crystal  system  method  shortest Al-W distance from the solute [Å]  net Bader charge of the Al solute [e]  site volume of the Al solute from Voronoi tessellation [Å3]
Al segregated at the Σ9 (114)[1-10] symmetric tilt grain boundary in bcc W  optimal segregation site, A = 0.85 nm² per solute atom  r2SCAN meta-GGA  2.61  1.58  15.2